Computed values

[HSE06 on r2SCAN geometries] InAlP2 (P-4m2) at a substitutional Ge doping level of 1.4×10²¹/cm³ (12.5% of Al positions), ordered-alloy model without spin-orbit coupling, periodic arrangement of neutral dopant atoms, undoped bulk r2SCAN cell dimensions (remark: not checked against measurements): calculated mean position of the majority-spin Ge s level in the band gap with respect to the valence band top = 1.72 eV, calculated lower edge of the majority-spin Ge s in-gap level relative to the valence band maximum = 1.51 eV, calculated top of the majority-spin Ge s level in the gap above the valence band edge = 1.82 eV, fractional occupation of the majority-spin Ge s level within the gap = 100 %, share on Ge of the majority-spin Ge s level in the gap = 29 %